First-principles data

Fe2Co3Al (Cmmm) | r2SCAN | total magnetic moment per atom: 1.7 μB per atom